[SevenNet-0 (machine-learned potential)] tetragonal PdEuGe3 (I4mm, no. 107), (100) surface, 6.6 Å film: specific surface energy = 0.56 J/m2
[r²SCAN] Ca3Ag2F8 (P2/m), (100) surface, 6.7 Å film: specific surface energy = 0.34 J/m2
[DFT-LDA] tetragonal BeCN2 (I-42d, no. 122), (110) surface, 13.6 Å film (remark: doubtful: it includes the strain energy of another functional's geometry): specific surface energy = 0.59 J/m2
[GGA-PBEsol] tetragonal Al4Cu2Ag (I4mm, no. 107), (100) surface, 4.1 Å film (remark: doubtful: the cell's symmetry or starting geometry may have kept it from a lower structure): specific surface energy = 1.33 J/m2
[EAM (force field)] tetragonal Cu4NiPt4 (I4/mmm, no. 139), (001) surface, 5.5 Å film: specific surface energy = 2.33 J/m2
[PET-OMat-S (machine-learned potential)] FeCo3Ni2 (C2/m), (110) surface, 9.6 Å film: specific surface energy = 2.39 J/m2
[GGA-PBEsol] tetragonal Al3NiRh2 (P4/mmm, no. 123), (110) surface, 8.4 Å film: specific surface energy = 1.92 J/m2
[r²SCAN] orthorhombic Ir5Sc6Mg (Immm, no. 71), (001) surface, 20.6 Å film: specific surface energy = 1.87 J/m2
[rMS-RPBEl] rhombohedral CuAg (R-3m, no. 166), (11-20) surface, 4.1 Å film (remark: doubtful: it includes the strain energy of another functional's geometry): specific surface energy = 1.12 J/m2
[r2SCAN+SOC] orthorhombic ordered InP0.5As0.5 (Pmn21, no. 31), (100) surface, 4.2 Å film (remark: doubtful: it includes the strain energy of another functional's geometry): specific surface energy = 0.53 J/m2
[N12] hexagonal AlInSc (P-6m2, no. 187), (11-20) surface, 9.3 Å film: specific surface energy = 1.14 J/m2
[PET-MAD-S 1.6 (machine-learned potential)] Au3Sn2Bi2 (C2/m), (110) surface, 4.0 Å film: specific surface energy = 0.44 J/m2
[HSE] orthorhombic Hg2BeTe3 (Cmc21, no. 36), (100) surface, 19.6 Å film: specific surface energy = 0.11 J/m2
[r²SCAN] cubic CoMnVSi (F-43m, no. 216), (110) surface, 5.9 Å film (remark: doubtful: it includes the strain energy of another functional's geometry): specific surface energy = 2.46 J/m2
[HSE] Ti3TaIn2C2 (P3m1), (11-20) surface, 4.7 Å film (remark: doubtful: it includes the strain energy of another functional's geometry): specific surface energy = 2.38 J/m2
[r²SCAN] tetragonal RuTa2 (P4/mmm, no. 123), (110) surface, 9.0 Å film: specific surface energy = 2.59 J/m2
[MACE-MPA-0+D3(BJ) (machine-learned potential)] monoclinic Y2Ba2O5 (C2/m, no. 12), (010) surface, 6.4 Å film: specific surface energy = 0.96 J/m2
[vdW-DF3-opt2] tetragonal CuPt3 (P4/mmm, no. 123), (110) surface, 9.7 Å film (remark: doubtful: it includes the strain energy of another functional's geometry): specific surface energy = 2.22 J/m2
[EAM (force field)] monoclinic AuPd2 (C2/c, no. 15), (001) surface, 11.6 Å film: specific surface energy = 1.30 J/m2
[TM] tetragonal IrSc2Mg (P4/mmm, no. 123), (110) surface, 13.2 Å film (remark: doubtful: it includes the strain energy of another functional's geometry): specific surface energy = 1.39 J/m2
[r2SCAN+SOC] Mg3Ir2PtIn3 (P-62m), (10-10) surface, 6.6 Å film (remark: doubtful: it includes the strain energy of another functional's geometry): specific surface energy = 1.28 J/m2
[r²SCAN] Tl5BiSe4 (C2/m), (010) surface, 6.4 Å film (remark: doubtful: it includes the strain energy of another functional's geometry): specific surface energy = 0.35 J/m2
[r²SCAN] orthorhombic CdK2CsF5 (Immm, no. 71), (010) surface, 9.6 Å film: specific surface energy = 0.52 J/m2
[r²SCAN] cubic Mn2WSi (Fm-3m, no. 225), (110) surface, 6.1 Å film (remark: doubtful: it includes the strain energy of another functional's geometry): specific surface energy = 2.55 J/m2